Calculated properties

formula & symmetry & system & theory & remark & result \\
\hline
2L-PtSe2 (antiparallel, AbC AcB → AbC BaC sliding) & - & -2% equibiaxial strain, bottom-up stacking notation, uppercase anions & LDA & not checked against measurements; the LDA lacks long-range dispersion & interlayer E_bind 15.74 meV/Å^2 \\
amorphous silicon oxycarbide with 9% C and no H (modelled as Si42C10O64) & - & one Xe atom & transition-state theory on PBE0-D3(BJ) on r2SCAN+rVV10 geometries & not checked against measurements; the glass is a bond-switching model; may hold only below about 10^3 Pa; uncertain by an order of magnitude or more; a real film may be far more permeable; in some cells the top is approximate, as no saddle converged & common logarithm of the infinite-dilution permeability in mol m⁻¹ s⁻¹ Pa⁻¹ at T = 25 °C (median of 5 supercells) -46.7 \\
NH2/NH-terminated amorphous Si3N4 (4.3 NH2/nm², 4.3 NH/nm²) & - & reaction N-H* + Mo(NMe2)4 → N-Mo(NMe2)3* + HNMe2 (Mo(NMe2)4 = tetrakis(dimethylamido)molybdenum) at a full inhibitor layer of acetic acid (bound by AcOH + NH2* → C2H3O2* + NH3; 4.3 per nm²), A = 1.16 nm², P = 10 Pa & transition-state theory on HSE06-D3(BJ)//r2SCAN+rVV10 & not checked against measurements; its edge-sharing tetrahedra may be unusually reactive; its electronic state is in doubt; one patch of a glass that a learned potential made; the slab has a lower form; with estimated vibrations & log10 of net reaction events per site per second at 150 °C, disregarding competing reactions -20.0; log10 of net reaction events per site per second at 250 °C, disregarding competing reactions -16.7; log10 of net reaction events per site per second at 350 °C, disregarding competing reactions -14.5 \\
an N vacancy near the interface of pseudomorphic Al0.25Ga0.75N on GaN(0001) & - & 1.6 Å into the GaN from interface 1, the Ga face, (0001), of GaN against Al0.25Ga0.75N, at a site bonded to 4 Ga & HSE06 & one site in one model & total spin magnetisation in charge state +3 0.00 μB; d_min(Ga–Ga) across the vacancy, q = +3 3.87 angstrom \\
amorphous In-Ga-Zn-O (In:Ga:Zn = 4:2:3) & - & In atom (bonded to 6 O; to 5 O without the defect; 3.79 Å from the defect) at an O vacancy (charge 0; the missing O was bonded to 1 In, 1 Ga and 1 Zn; nearest metals Ga at 1.5 Å, In at 1.7 Å, Zn at 2.3 Å, In at 3.2 Å and Zn at 3.4 Å) & r²SCAN & such values missed their lab check, which had only other elements; a learned potential made the glass & indium-115 quadrupolar coupling C_Q 186 MHz; quadrupole asymmetry parameter η 0.84 \\
bare anatase TiO2(101) & - & O atom (bonded to H and C, and to Ti of the surface) of intact adsorbed MeOH, coverage 0.86 per nm² & r2SCAN on r2SCAN+rVV10 geometries & - & Bader atomic charge q(O) in the electronic ground state -1.22 e; O Bader charge (core-hole state, incl. hole charge) -0.76 e; increase in the adsorbate's Bader electron population with the core hole (an overestimate of the charge transfer) 0.15 \\
bare C54-TiSi2(001) & - & reaction HfCp2Cl2 → Hf(C5H5)Cl2* + C5H5* (with further changes of bonds; HfCp2Cl2 = dichlorobis(cyclopentadienyl)hafnium), 1.57 nm² cell, gas at 10 Pa & transition-state theory on rev-vdW-DF2//r2SCAN+rVV10 & this method missed its lab check on sticking probabilities; a higher saddle may lie on the way; other bonds change too; the saddle may be that of another motion; the slab has a lower form & base-10 logarithm of the reverse rate coefficient in s⁻¹ at 250 °C 6.7; log10 of the probability of reaction per gas-surface collision at 250 °C 0.0 \\
single Ti adatom on a suspended Sb monolayer with the buckled hexagonal structure & - & - & r2SCAN+rVV10 & - & stable charge state at midgap Fermi level 0.00 e \\
amorphous Al2O3 with no terminating surface groups & - & reaction SiMe3(NMe2) → SiC4H12N* + CH3* (SiMe3(NMe2) = (dimethylamino)trimethylsilane), A = 1.11 nm², P = 10 Pa & transition-state theory on rev-vdW-DF2//r2SCAN+rVV10 & this method missed its lab check on sticking probabilities; one patch of a glass that a learned potential made; with estimated vibrations & log10 of net reaction events per site per second at 150 °C, disregarding competing reactions 0.4; log10 of net reaction events per site per second at 250 °C, disregarding competing reactions 2.6; log10 of net reaction events per site per second at 350 °C, disregarding competing reactions 2.4; log10 of net reaction events per site per second at 450 °C, disregarding competing reactions 1.3 \\
Mo3Si(110) slab with one Cu atom substituted at the Mo site 2.4 Å below its Si-terminated surface & - & - & rev-vdW-DF2 & - & height h of Cu above the top atoms of the bare surface -2.46 angstrom; Cu offset from the lattice site 0.13 angstrom; shortest Cu–Si distance 2.39 angstrom; shortest Cu–Mo distance 2.53 angstrom; partial charge on Cu from Bader analysis -0.19 e; largest atomic displacement in the host lattice 0.26 angstrom \\
Cl atom loss from gaseous Te(SiH3)Cl to form Te(SiH3) & - & - & B2GP-PLYP-D3(BJ)//ωB97X-D3(BJ) & not checked against measurements & bond dissociation energy (BDE) at 0 K 2.45 eV \\
wurtzite AlN with Mg on 6.25% of the cation sites and Mo on 2.08% of the cation sites & - & stress-free, one quasi-random Al44Mg3MoN48 cell & HSE06 & - & clamped static relative permittivity perpendicular to the c axis 8.19; static dielectric constant parallel to c at constant strain, ε_∥^S 10.10 \\
the gas-phase ion-pair formation e⁻ + GePhCl3 → GeCl3⁻ + Ph⁺ + e⁻ & - & - & B2GP-PLYP-D3(BJ)//ωB97X-D3(BJ) & not checked against measurements & thermochemical threshold at 0 K 8.21 eV \\
β-gallia & C2/m, monoclinic & substitutional N impurity at the O site next to an O vacancy defect, charge 0, spin 1/2, on the O site with 3 Ga at a mean 1.91 Å and the O site with 4 Ga at a mean 2.01 Å, about Cs symmetry, nucleus: N with 4 Ga at 1.91 to 1.98 Å, part of the defect, 4.16 Å from the atom with the most spin & DD-PBE0 on HSE06 geometries & this charge is never the stable one & ¹⁴N isotropic hyperfine coupling constant 12.2 MHz; ¹⁴N anisotropic hyperfine constant b (A∥ = a + 2b) 1.43 MHz; C_Q(¹⁴N) 1.32 MHz; N↑ − N↓ in the atom's Voronoi cell 0.030 electrons \\
fluorinated wurtzite ZnO(10-10), with 11.9 F per nm² & - & reaction Zn* + 2 F* + DME(g) → Zn vacancy + ZnF2(DME)(g) (DME = 1,2-dimethoxyethane) at a top Zn atom (originally bonded to 4 F and 1 O), 1.34 nm² cell & ωB97M-V//r2SCAN+rVV10 & not checked against measurements; the surface is metastable, as it has a lower form & overall reaction energy per atom removed 1.52 eV \\
H + Ga system (two neutral atoms in free space) & - & lowest electronic state found, relative to the separated-atom limit & scalar-relativistic PBE0 & not checked against measurements & pair interaction energy at an interatomic distance of 0.6 Å 40.07 eV; pair interaction energy at an interatomic distance of 0.7 Å 24.01 eV; pair interaction energy at an interatomic distance of 0.8 Å 14.05 eV; pair interaction energy at an interatomic distance of 0.9 Å 7.702 eV; pair interaction energy at an interatomic distance of 1 Å 3.613 eV; pair interaction energy at an interatomic distance of 1.1 Å 0.988 eV \\
elemental silicon (Si) & - & substitutional Al impurity next to a C interstitial defect, charge 0, spin 1/2, about C2v symmetry, nucleus: Si with 4 Si at 2.35 to 2.36 Å, 8.95 Å from the atom with the most spin, mean of 4 alike & r2SCAN on HSE06 geometries & rough, as it's sensitive to the k-mesh; the isotropic part lacks core polarization & ²⁹Si Fermi contact term -5.01 MHz; anisotropic part b of the silicon-29 hyperfine interaction (where A∥ = a + 2b) -0.25 MHz \\
amorphous SiO2 with 4.1 OH per nm² & - & tetrakis(ethylmethylamido)hafnium adsorbed on a full inhibitor layer of trimethoxy(propyl)silane (bound by Si(nPr)(OMe)3 + H* → SiC5H13O2* + CH4O; 2.8 per nm²), less one molecule per cell,, 1.45 nm² cell & r2SCAN+rVV10 & not checked against measurements; crowded by its periodic images; one patch of a glass that a learned potential made; the slab has a lower form & energy change on adsorption of the intact molecule (negative if bound) -1.20 eV \\
amorphous In-Zn oxide (In:Zn = 1:5) & - & Zn atom (bonded to 4 O; 3.83 Å from the defect) at an O vacancy (charge +2; the missing O was bonded to 4 Zn; nearest metals Zn at 1.9 Å, Zn at 2.0 Å, Zn at 2.1 Å, Zn at 2.5 Å and Zn at 2.9 Å) & LAK on r2SCAN geometries & such values missed their lab check; a learned potential made the glass & C_Q(⁶⁷Zn) -17.7 MHz \\
the gas-phase dissociation InCl2(NMe3) → InCl(NMe3) + Cl & - & - & r2SCAN-D4//ωB97X-D3(BJ) & not checked against measurements & bond dissociation energy (BDE) at 0 K 2.57 eV \\
gas-phase reaction S(OiPr)2 → S(OH)(OiPr) + propene & - & - & ωB97M(2)//PBE0-D3(BJ) & not checked against measurements & reaction enthalpy at 298 K 80.6 kJ/mol \\
amorphous In-Ga-Zn-O (In:Ga:Zn = 2:1:1) & - & O atom (of a hydroxyl; neighbours Ga at 2.02 Å (which has 3 O), In at 2.19 Å (5 O), In at 2.29 Å (7 O); H at 1.043 Å; 1.04 Å from the defect) at interstitial H (charge -1; as a hydroxyl; nearest metals Ga at 2.4 Å, In at 2.7 Å, In at 2.7 Å, In at 2.8 Å and In at 2.8 Å) & r²SCAN & such values missed their lab check; a learned potential made the glass; metals trap two of the electrons, and in HSE06 such forms are almost never as stable as charge +1 & C_Q (e²qQ/h) of ¹⁷O 3.18 MHz; quadrupole asymmetry parameter η 0.58 \\
nickel monoaluminide (NiAl) & Pm-3m, cubic & under uniaxial compression along [111], all other stress components relaxed & r²SCAN & - & minimum Christoffel stiffness over all directions and polarizations (8% strain in compression) 28.8 GPa; minimum Christoffel stiffness over all directions and polarizations (10% strain in compression) 18.5 GPa \\
the gas-phase protolysis Rh(C2H4)2Cp + CH3OH → Rh(C2H4)2(CH3O) + CpH & - & - & ωB97M-V//ωB97X-D3(BJ) & - & transmission coefficient κ (Eckart tunneling, highest TS, 100 °C) 1; transmission coefficient κ (Eckart tunneling, highest TS, 200 °C) 1; transmission coefficient κ (Eckart tunneling, highest TS, 300 °C) 1; transmission coefficient κ (Eckart tunneling, highest TS, 400 °C) 1 \\
Br atom loss from gaseous CHF2Br to form CHF2 & - & - & CCSD(T)//ωB97X-D3(BJ) & not checked against measurements & bond dissociation energy (BDE) at 0 K 2.93 eV \\
8-formula-unit SrTiO3 perovskite supercell with 4 Ca substituted for Sr & - & single SQS, (001) film under +1% biaxial strain, space group Pm, pseudocubic axes a ≤ b & PBEsol on r2SCAN+rVV10 geometries & not checked against measurements; for one orientation of the dopants & average strontium Born charge along a 2.66 e; mean Born charge of strontium in the b direction 2.57 e; mean Z*_cc(Sr) 2.47 e; average calcium Born charge along a 2.47 e; mean Born charge of calcium in the b direction 2.56 e; mean Z*_cc(Ca) 2.57 e \\
amorphous In-Ga-Zn-O (In:Ga:Zn = 1:3:2) & - & H atom (neighbours Ga at 1.64 Å (which has 3 O), In at 1.99 Å (3 O); nearest O at 2.66 and 2.72 Å) at an O vacancy holding two H (charge 0; as two H on metals; the missing O was bonded to 2 In, 1 Ga and 1 Zn; nearest metals In at 1.6 Å, Ga at 1.8 Å, Zn at 2.7 Å, In at 3.3 Å and Ga at 3.8 Å) & HSE06 on r2SCAN geometries & such values missed their lab check, which had only other elements; a learned potential made the glass; the structure isn't a minimum in HSE06; includes a lasting rearrangement of the glass & ²H quadrupole coupling C_Q (eQV_zz/h) 0.073 MHz; quadrupole asymmetry parameter η 0.18 \\
gas-phase ligand exchange SiH(N(CH3)2)3 + AlH3 → SiH2(N(CH3)2)2 + AlH2(N(CH3)2) & - & - & transition-state theory with Eckart tunneling on PBE0-D3(BJ)//ωB97X-D3(BJ) & not checked against measurements; overstated, as the saddle lies below the reactants & log10 k at 100 °C (high-pressure limit, k in cm³ molecule⁻¹ s⁻¹) -9.4; log10 k at 200 °C (high-pressure limit, k in cm³ molecule⁻¹ s⁻¹) -9.3; log10 k at 300 °C (high-pressure limit, k in cm³ molecule⁻¹ s⁻¹) -9.6; log10 k at 400 °C (high-pressure limit, k in cm³ molecule⁻¹ s⁻¹) -10.2 \\
Pca2₁ Hf0.5Zr0.5O2 with 18.8% Sn on the cation sites & - & mechanically free, single SQS configuration Hf13Zr13Sn6O64, uniform polarization flip, spacer layers turn polar and polar layers turn into spacers & HSE06 on r2SCAN+rVV10 geometries & - & calculated band gap E_g (at the transition state) 5.62 eV \\
amorphous HfO2 with 6.7 OH per nm² & - & reaction O-H* + HfCp(OMe)3 → O-Hf(OMe)3* + CpH (HfCp(OMe)3 = (cyclopentadienyl)trimethoxohafnium) at a full inhibitor layer of bis(dimethylamino)dimethylsilane (bound by SiMe2(NMe2)2 + H* → SiC4H12N* + C2H7N; 1.7 per nm²), 1.19 nm² cell & r2SCAN+rVV10 & one patch of a glass that a learned potential made & transition-state H–C distance (reacting atoms) 1.47 angstrom; transition-state Hf–O distance (reacting atoms) 2.19 angstrom; transition-state O–H distance (reacting atoms) 1.22 angstrom; minimum reacting Hf-C separation at the transition state among 5 2.59 angstrom; largest of 5 reacting Hf–C interatomic distances at the saddle point 3.92 angstrom \\
bare Ru(0001) versus amorphous SiO2 with 4.1 OH per nm² & - & initial uptake of bis(cyclopentadienyl)ruthenium after the inhibitor butylphosphonic acid (100 Pa; a layer with a one-molecule gap in each cell wherever it stays), precursor at 10 Pa & transition-state theory on optB88-vdW//r2SCAN+rVV10 (no better than guessing on published processes) & r2SCAN+rVV10 missed its lab check on sticking probabilities; first steps on ideal surfaces, not a film's selectivity; one patch of a glass that a learned potential made; the slab has a lower form; this approach missed its lab check on selectivity; uptake on Ru(0001) is rough & log10(R_Ru(0001)/R_SiO2) for uptake at 250 °C -3.6 \\
gaseous SiF4(NMe3) & - & name: tetrafluoro(trimethylamine)silicon & B2GP-PLYP-D3(BJ)//ωB97X-D3(BJ) & not checked against measurements; the ion is at best metastable & vertical photodetachment energy of the anion (loosely associated fragments) 1.56 eV \\